Calculated properties

formula & symmetry & case & theory & remark & result \\
\hline
Si(001)-(2×1) with all other surface sites capped by H & - & reaction SiF4(g) → SiF3* + F* (dissociative adsorption) at neighbouring atoms of two dimers in one row (bare Si and bare Si), surface supercell of 2.36 nm² & r2SCAN+rVV10 & not checked against measurements & adsorption energy of the reactant before it reacts (negative values mean binding) -0.26 eV; reaction energy with the separated reactants as the zero of energy, to the product -2.05 eV \\
rhenium (Re) & P63/mmc & free-standing 1.05 nm thick (10-11) film, 10-atomic-layer slab, both surfaces Re-terminated and cut 0.35 Å above the next layer, T = 300 K, transport along [1-210], projected onto atomic spheres & r2SCAN meta-GGA & - & G_layer/G_total (ballistic, layer 1 from the top) 14.2 %; G_layer/G_total (ballistic, layer 2 from the top) 14.7 %; G_layer/G_total (ballistic, layer 3 from the top) 6.9 %; G_layer/G_total (ballistic, layer 4 from the top) 6.7 %; G_layer/G_total (ballistic, layer 5 from the top) 7.5 % \\
cubic yttrium oxide & - & Al_Y-Zr_Y pair, charge -1, on the Y site with 6 O at 2.25 to 2.33 Å, atom: Zr with 6 O at 2.01 to 2.23 Å, part of the defect & r2SCAN meta-GGA & - & ground-state Bader charge of Zr 2.60 e \\
zinc blende ZnO with Na on 8.33% of the cation sites and Sc on 8.33% of the cation sites & - & stress-free, one quasi-random Zn40Na4Sc4O48 cell & r2SCAN meta-GGA & not checked against measurements & lattice parameter a 4.607 Å \\
4H-SiC & P63mc & vanadium (V, which isn't a vacancy) on Si's site next to a vacancy of Si, on the hexagonal site of Si and the quasi-cubic site of Si, net spin 2 μB at charge -1 and 1 μB at charge -2 & r2SCAN meta-GGA & the spin is unsure; such values missed their lab check & energy released on relaxing charge state -1 from the equilibrium geometry of charge state -2 to its own 0.33 eV; Huang–Rhys factor for lattice relaxation after the charge-state change -2 → -1, evaluated in charge state -1 7.0; effective vibrational energy ħΩ of the charge -1 state along the -1/-2 configuration coordinate 38 meV; energy released on relaxing charge state -2 from the equilibrium geometry of charge state -1 to its own 0.33 eV; Huang–Rhys factor for lattice relaxation after the charge-state change -1 → -2, evaluated in charge state -2 6.8; effective vibrational energy ħΩ of the charge -2 state along the -1/-2 configuration coordinate 40 meV \\
reaction IrCp(CO)2* → Ir(cyclo[CCHCHCHCH])(CO)2* + H* on Ir(111) precovered with 5.6 NH per nm² & - & A = 1.61 nm² & optB88-vdW//rev-vdW-DF2 & the same calculation in rev-vdW-DF2 missed its lab check on clean surfaces' barriers; the layer rearranges into a lower form than its reference; the layer has a lower arrangement that the search missed; counts from the reactant's rearranged layer; the top may be too high, as its layer is in a higher form than the reactant's; the search may have missed a lower arrangement of the layer & activation barrier relative to the adsorbed reactant 1.43 eV \\
cubic lanthanum oxide & - & B_O & DD-RSH-CAM & a further charge may be stable & maximum stable charge state, q_max 5 e; lowest stable net charge -3 e \\
a Si dangling bond (backed by two Si and one O) near the interface of HfO2 on Si(001) & - & 0.6 Å into the Si from interface 2, the lower (001) face of Si against HfO2, total charge 0, reaction: among the atoms of Si• + HF, a step that breaks Hf-F and O-Hf and forms Si-F & r2SCAN+rVV10 & one path at one site in one model; a more direct path may be much lower; not checked against measurements & relative energy of the transition state (zero: separated neutral dangling bond and HF gas molecule) -0.31 eV \\
alpha-quartz GeO2 & P3121 & F on O's site next to a vacancy of Ge, charge 0, spin 1/2, about C1 symmetry, nucleus: O with 1 Ge at 1.77 Å, with the most spin & HSE06 hybrid DFT & - & ¹⁷O HFC principal value A_ii (lowest in magnitude) 99.7 MHz; ¹⁷O A-tensor eigenvalue of intermediate magnitude 103 MHz; ¹⁷O principal hyperfine coupling constant (largest in magnitude) -313 MHz; core-polarization contribution to the ¹⁷O isotropic hyperfine coupling constant 118 MHz \\
a-GaZnO (Ga:Zn = 1:5) & - & Ga atom (bonded to 4 O; 2.89 Å from the defect) at an O vacancy holding one H (charge +1; as H on metal; the missing O was bonded to 1 Ga and 2 Zn; nearest metals Zn at 1.7 Å, Zn at 1.8 Å, Ga at 2.9 Å, Zn at 3.0 Å and Zn at 3.5 Å) & r2SCAN meta-GGA & not checked against measurements; a learned potential made the glass; without the cell's charged background, about 0.2 eV higher per unit of positive charge; with the core hole its sign may differ & initial-state contribution to the Ga 1s binding energy shift from the average over Ga atoms in the defect-free film 0.41 eV; defect-induced initial-state shift in the Ga 1s binding energy of the same atom 0.40 eV \\
diffusion of the interstitial N along the coincidence interface of NiAl(110) with Ta-terminated WC-type TaN(0001) & - & lattices matched 13:20 by surface cells, in-plane rotation 16.1°, TaN lattice strained to fit by 1.5% and -0.6% & r2SCAN meta-GGA & this method missed its lab check; an idealized interface & segregation energy referenced to the identical defect in bulk NiAl (negative values favor segregation) -2.81 eV \\
clean Co(0001) surface & - & band of the antisymmetric Hf-Cl stretch of Cl bonded to Hf (one mode per cell) at the reacting site after the step HfCl4 → HfCl3* + Cl*, simulation cell of 0.8 nm² & rev-vdW-DF2 & not checked against measurements; the product may have lower forms & I_IR per cell (E ⊥ surface) 1.0 km/mol \\
zircon-type ZrSiO4 & - & Al_Si-V_O pair, charge 0, spin 1/2, about Cs symmetry, nucleus: Al with 3 O at 1.71 to 1.72 Å, part of the defect and with the most spin & r2SCAN on HSE06 geometries & - & ²⁷Al quadrupolar coupling constant 13.4 MHz; net unpaired spin inside the atomic Voronoi polyhedron 0.392 electrons \\
a single Zn adatom on bare monoclinic HfO2(-111) & - & - & HSE06+D3(BJ)//r2SCAN+rVV10 & the same calculation in r2SCAN+rVV10 missed its lab check on metal adatoms & E_b of the adatom relative to the free atom (negative = bound) -0.453 eV \\
reaction CuH* → Cu* + H* on Al/Cu-terminated η2-CuAl(001) (axes b < c < a) & - & - & rev-vdW-DF2 & this method puts whole depositions too far uphill & reaction energy with each species adsorbed separately 0.53 eV \\
initially bare Rh(100), after adsorbing 7.0 Br per nm² & - & reaction 1/2 Br2(g) → Br(surface), 1.15 nm² cell & RPBE//r2SCAN+rVV10 & r2SCAN+rVV10 missed its lab check; its electronic state is in doubt; r2SCAN+rVV10's magnetism here may be an artefact & mean reaction energy between zero coverage and this coverage -1.45 eV; mean energy of reaction for raising the coverage from 3.5 per nm² to this value -1.08 eV \\
bcc Mo bicrystal with Ar at its Σ3 (110) twist boundary & - & substitutional at the most compressed Mo site, one solute per 0.84 nm² & r2SCAN meta-GGA & this method missed its lab check & energy change on moving the solute from a substitutional site in bulk Mo to the segregation site 0.22 eV \\
α-alumina & R-3c & C_Al-Cl_O pair, lowest formation energy configuration for each q & DD-r2SCAN & the supercell may bias an open shell's anisotropy; not checked against measurements & ∂E^f/∂ε_biax, (001) plane, tensile ε > 0, q = +1, E_F = VBM -230 meV/%; dE_f/dε for uniaxial stress ∥ [100] (ε > 0 in tension, q = +1, E_F = E_VBM, min. over orientations) -130 meV/%; formation energy change per unit tensile strain under [100] uniaxial stress, highest value over orientations, q = +1, E_F at the valence band maximum -32 meV/% \\
Ga3AlP4 & P-43m & Hf_Al, alloy with an ordered atomic arrangement & r2SCAN with HSE06 band edges & such peaks were too low in GaN; this method missed its lab check on levels & peak emission energy E_em for hole capture at charge 0 (if radiative) 1.60 eV \\
Pca2₁ ZrO2 & - & biaxial strain +2% in the (101) film plane, domain-wall-free polarization switching through the t-phase & r2SCAN meta-GGA & the same calculation in r2SCAN+rVV10 missed its lab check; real films switch at far lower fields & intrinsic coercive field for forward switching, from the steepest slope of the energy path 7.4 MV/cm; theoretical intrinsic coercivity from the steepest slope of the polarization-reversal path, backward 6.2 MV/cm \\
amorphous In-Ga-Zn oxide (In:Ga:Zn = 1:4:1) & - & Zn atom (bonded to 5 O at 1.94 to 2.48 Å), defect-free, quenched sample 4 & LAK on r2SCAN geometries & such values missed their lab check; a learned potential made the glass & ⁶⁷Zn quadrupole coupling C_Q (eQV_zz/h) 21.8 MHz \\
gas-phase dissociative ionization e⁻ + La(SiMe3)Cl2 → La(SiMe3)Cl⁺ (rearranged) + Cl + 2 e⁻ & - & - & ωB97M-V//ωB97X-D3(BJ) & not checked against measurements & thermochemical onset at 0 K 10.65 eV \\
AlH(CH3)2(ads) → AlH(CH3)(ads) + CH3(ads) on Al3Ti(110) (Al termination, Cl precoverage 10.0 nm⁻²) & - & A = 1.4 nm² & harmonic transition-state theory on rev-vdW-DF2 & this method missed its lab check on clean surfaces' barriers; the surface itself rearranges; an adsorbed state may be short-lived; the layer has a lower arrangement that the search missed; may include a further rebuilding of the surface; only an estimate, as no saddle converged & log10 of the forward rate constant in s⁻¹ at 200 °C -0.7; log10 of the forward rate constant in s⁻¹ at 300 °C 1.3; log10 of the forward rate constant in s⁻¹ at 400 °C 2.8 \\
a-InGaO (In:Ga = 1:2) & - & O atom (of a hydroxyl; neighbours In at 2.22 Å (which has 6 O), In at 2.24 Å (7 O), In at 2.35 Å (6 O); H at 0.984 Å; 0.98 Å from the defect) at interstitial H (charge +1; as a hydroxyl; nearest metals Ga at 2.4 Å, In at 2.6 Å, In at 2.7 Å, In at 2.9 Å and Ga at 3.1 Å) & LAK on r2SCAN geometries & such values missed their lab check; a learned potential made the glass & electric quadrupole coupling constant C_Q of the O-17 nucleus -5.67 MHz; quadrupolar asymmetry 0.49 \\
S adatom on W(211) & - & - & transition-state theory on r2SCAN+rVV10 with PBEsol's prefactor & this method missed its lab check on barriers; the program warned about an electronic state; the slab's magnetism may be an artefact & k_hop,2 per path, second-easiest direction (T = 25 °C) 160000 s⁻¹; k_hop,2 per path, second-easiest direction (T = 100 °C) 5.7e+06 s⁻¹; k_hop,2 per path, second-easiest direction (T = 250 °C) 3.4e+08 s⁻¹; k_hop,2 per path, second-easiest direction (T = 400 °C) 3.2e+09 s⁻¹ \\
a-GaZnO (Ga:Zn = 1:1) & - & Ga atom (bonded to 4 O at 1.81 to 1.85 Å), sample 7, generated by quenching, no defect introduced & r2SCAN with semicore states & such values missed their lab check; a learned potential made the glass & ⁷¹Ga C_Q -12.5 MHz \\
sphalerite zinc selenide & - & Pb_Zn & HSE06 hybrid DFT & - & ZPL of the conduction-band-to-defect transition (initial charge state +1) 1.44 eV; Franck–Condon shift for electron capture at charge +1 0.34 eV; mean phonon energy E_ph for capture of an electron by the +1 charge state 23 meV; lower bound to the Huang-Rhys S factor for electron capture at a centre in charge state +1 14.8; classical CC-diagram barrier to nonradiative electron trapping by a defect of charge +1 0.88 eV; emission maximum assuming radiative electron capture by a center of charge +1 1.10 eV \\
beta-gallium oxide & - & Be_Ga-Fe_Ga pair, charge -1, spin 5/2, on the Ga site with 4 O at a mean 1.84 Å and the Ga site with 6 O at a mean 2.00 Å, about C1 symmetry, nucleus: Ga with 6 O at 1.92 to 2.18 Å, 2.94 Å from the atom with the most spin & PBEsol on HSE06 geometries & the isotropic part lacks core polarization & ⁶⁹Ga isotropic hyperfine coupling 10.1 MHz; Ga-69 dipolar hyperfine constant A_dip (A∥ = A_iso + 2A_dip) 0.83 MHz \\
bare Ni(111) surface & - & ordered monolayer of the carboxylic acid C7HF5O2 (R-COOH → RCOO* + ½ H2, R = pentafluorophenyl), coverage 3.85 molecules nm⁻², 2 per surface cell & BEEF-vdW on rev-vdW-DF2 geometries & not checked against measurements; uncertain by about 0.2 μB & Δμ_spin of the ferromagnetic slab (coated − uncoated) 0.2 μB per molecule \\
TiF3 + GeH3F abstraction channel of the gas-phase TiF4 + GeH3 reaction & - & - & PBE0-D3(BJ)//ωB97X-D3(BJ) & the same calculation in ωB97M-V missed its lab check on transition metals' reaction enthalpies & ΔH of reaction at 298 K 23.1 kJ/mol \\
(10-10) surface of GaN with one NH2 group bound to each outermost gallium atom and one hydrogen atom to each outermost nitrogen atom & - & S atom (in SH; bonded to H, and to Ga of the surface; accepting 2 H bonds from N, donating an H bond to N) of the adsorbed product of the step NH2* + H2S → SH* + NH3, adsorbed at a surface density of 1.01 × 10¹⁴ per cm² & HSE06 ΔSCF on r2SCAN+rVV10 geometries & not checked against measurements; the product may have lower forms & ΔBE(S 2p3/2) vs. gas-phase H2S (reference S bonded to 2 H) -4.02 eV \\
amorphous In-Ga-Zn oxide (In:Ga:Zn = 1:2:1) & - & O atom (neighbours Ga at 1.80 Å (which has 4 O), Ga at 1.83 Å (4 O), Zn at 1.94 Å (4 O)), defect-free, quenched sample 5, 1 eV broadening, energy scale calibrated to ZnO's measured peak & r2SCAN with a full core hole & not checked against measurements; a learned potential made the glass & σ_peak (O K-edge absorption, 1st of 2 peaks) 1.11 Mb; O K-edge absorption cross section at the 2nd of 2 peaks 0.54 Mb \\